According to LAK on r2SCAN geometries, an O atom (of a hydroxyl; neighbours Ga at 1.92 Å (which has 4 O), In at 2.21 Å (6 O), Zn at 2.29 Å (5 O); H at 0.982 Å; 0.98 Å from the defect) at interstitial H (charge +1; as a hydroxyl; nearest metals Zn at 2.2 Å, Ga at 2.3 Å, In at 2.4 Å, In at 2.6 Å and Zn at 2.7 Å) in amorphous form of InGaZnO₄ (remark: such values missed their lab check; a learned potential made the glass) has a quadrupole coupling C_Q of ¹⁷O of -5.34 MHz and a field-gradient asymmetry η of 0.60.